* monoclinic TaNiO4 in P2/c: DFT-r2SCAN (remark: the magnetic order is undecided) magnetic moment 0.17 μB per atom
* monoclinic Y2OS2 in P2_1/c: DFT-r2SCAN magnetic moment 0.00 μB per atom
* orthorhombic NiCuS2 in Cmc2_1: r2SCAN+rVV10 magnetic moment 0.00 μB per atom
* Bi24V2O41 in P222: DFT-HSE06 magnetic moment 0.00 μB per atom
* cubic Zn27O26S in F-43m: DFT-HSE06 magnetic moment 0.00 μB per atom
* cubic Mg26GeSe27 in Fm-3m: r2SCANh magnetic moment 0.00 μB per atom
* Ho2Al3Si2 in C2/m: DFT-r2SCAN (remark: 4f moments left out) magnetic moment 0.00 μB per atom
* cubic BeFe2V in Fm-3m: DFT-r2SCAN magnetic moment 0.24 μB per atom
* PrTiN2 in R-3m: DFT-r2SCAN (remark: 4f moments left out) magnetic moment 0.00 μB per atom
* triclinic MnAg8Sb7S8 in P1: r2SCAN+rVV10 (remark: the magnetic order is undecided) magnetic moment 0.17 μB per atom
* tetragonal Ir4Sc5Ge10 in P4/mbm: DFT-r2SCAN magnetic moment 0.00 μB per atom
* rhombohedral In2MgSe4 in R-3m: HSE06+D3 magnetic moment 0.00 μB per atom
* tetragonal Ga2Ru2BaB in P4/mmm: DFT-r2SCAN magnetic moment 0.00 μB per atom
* BaPt2Zn9 in I41/amd: DFT-r2SCAN magnetic moment 0.00 μB per atom
* rhombohedral YCrB2O6 in R-3: r2SCAN+U (remark: the magnetic order is undecided) magnetic moment 0.30 μB per atom
* hexagonal LaBr2F in P6_3/mmc: DFT-r2SCAN magnetic moment 0.00 μB per atom
* triclinic W12Sc7PtO48 in P1: DFT-r2SCAN (remark: the magnetic order is undecided) magnetic moment 0.01 μB per atom
* monoclinic HfGd2N3 in C2/m: DFT-r2SCAN magnetic moment 0.00 μB per atom
* monoclinic RuCa16Si7O32 in Cm: r2SCAN0 magnetic moment 0.00 μB per atom
* tetragonal HgAg2SiSe4 in I-42m: r2SCAN+rVV10 magnetic moment 0.00 μB per atom
* orthorhombic SnHfS3 in Pnma: HSE06+D3 magnetic moment 0.00 μB per atom
* Zn2NCl in Pna21: r2SCAN+rVV10 magnetic moment 0.00 μB per atom
* alpha-Ga2O3 in R-3c: DFT-HSE06 magnetic moment 0.00 μB per atom
* tetragonal Pd2Mg4Y in P4_2/mnm: DFT-r2SCAN magnetic moment 0.00 μB per atom